Calculated properties

Compound, Space group, Functional, Result
ordered Ba0.25Sr0.75Cu2B2O6, P222, r2SCAN, hole mass (along b) 3.0 m_e; hole mass (along c) 4.3 m_e; hole mass (along a) 47 m_e
ordered Sr0.5Ca0.5AuIn2, Amm2, r2SCAN, wavelength (dip in reflectance) 660 nm; reflectance (dip in reflectance) 56 %
NiIrSn4, P4/mmm, r2SCAN, plasma frequency 5.05 eV; rms Fermi velocity 8.48 ×10⁵ m/s; resistivity times mean free path 17.6 ×10⁻¹⁶ Ω m²; lowest plasma frequency 4.63 eV; highest plasma frequency 5.25 eV; resistivity times mean free path along best axis 16.1 ×10⁻¹⁶ Ω m²
NbCuGaAl, Pmmm, r2SCAN, absorption of a small sphere in water (400 to 700 nm) 11 μm²/μm³; absorption of a small sphere in water (700 to 1350 nm) 7.4 μm²/μm³